{"compound": "tungsten diarsenide", "space_group": "P63/mmc", "method": "GGA-PBEsol", "atomic volume [Å³ per atom]": 19}
{"compound": "LuSc3GaN5", "space_group": "R3m", "method": "PET-OMat-S (machine-learned potential)", "c44 [GPa]": 86.75, "polycrystalline Poisson's ratio ν (Hill average)": 0.270, "polycrystalline P-wave velocity [km s⁻¹]": 7.083, "transverse elastic wave velocity in the polycrystal [km s⁻¹]": 3.979, "Θ_D (elastic) [K]": 583.0}
{"compound": "RbKLi2Se2", "space_group": "P4mm", "method": "MACE-MPA-0 (machine-learned potential)", "E_form [eV atom⁻¹]": -1.2}
{"compound": "MoCu3", "space_group": "P4/mmm", "method": "BEEF-vdW", "electronic density of states near the Fermi level (within about 0.2 eV) [states/eV per atom]": 0.514, "average v_F [10⁵ m/s]": 5.100}
{"compound": "NaHClF", "space_group": "Pmn21", "method": "GGA-PBEsol", "remark": "doubtful: two programs disagree under PBEsol", "highest Γ-point phonon frequency of the simulation cell [1/cm]": 2255}
{"compound": "GdOs2Si2", "space_group": "I4/mmm", "method": "HSE", "atomic volume [Å³ per atom]": 17}
{"compound": "BaRhCoSb2", "space_group": "I-4m2", "method": "HSE", "computed energy gap [eV]": 0.0}
{"compound": "Sc2TiCu3", "space_group": "Cmmm", "system": "using the Sc2TiPd3 cell parameters", "method": "HSE03", "computed energy gap [eV]": 0.0}
{"compound": "TiNbAl", "space_group": "P63/mmc", "system": "under +3.6% shear between [11-20] and [1-100]", "method": "OFR2", "computed energy gap [eV]": 0.0}
{"compound": "SrPtAl3", "space_group": "I4mm", "method": "GGA-PBEsol", "atomic volume [Å³ per atom]": 20}
{"compound": "Rb5AgSOTe", "space_group": "P4mm", "method": "SevenNet-l3i5 (machine-learned potential)", "atomic volume [Å³ per atom]": 42}
{"compound": "nickel cyanamide", "space_group": "R-3m", "system": "-4.5% biaxial strain parallel to (0001), zero out-of-plane strain", "method": "evGW0@r²SCAN", "computed energy gap [eV]": 3.0}
{"compound": "SnSi3", "space_group": "P-3m1", "method": "M11", "remark": "doubtful", "computed energy gap [eV]": 4.1}
{"compound": "Ba4MgZn", "space_group": "P4/mmm", "method": "SevenNet-0 (machine-learned potential)", "atomic volume [Å³ per atom]": 46}
{"compound": "Ge2Sb2O", "space_group": "Cmc21", "method": "GGA-PBEsol", "E_form [eV atom⁻¹]": -0.3}
{"compound": "Mg2Zn2S3Se", "space_group": "Pm", "system": "+1.6% [010] uniaxial strain", "method": "HSE", "computed energy gap [eV]": 3.4}